compound & space group & case & functional & result \\
\hline
molybdenum diselenide & - & isolated sheet, uniaxial strain of -1.2% in the sheet plane, transverse to the shortest primitive vector & HSE03 & theoretical smallest direct gap 1.956 eV \\
TaNbN2 & C2/m & - & DFT-PBE & density of electronic states g(E) within roughly 0.2 eV on either side of the Fermi level 0.361 states/eV per atom \\
rhombohedral MoCrC$_2$ & R-3m & - & DFT-PBE & net magnetization 0.43 μ_B/atom \\
tetragonal HZO & P-4m2 & under biaxial strain of +1.6% in the (001) plane & DFT-r2SCAN & electron effective mass m* 0.81 mₑ \\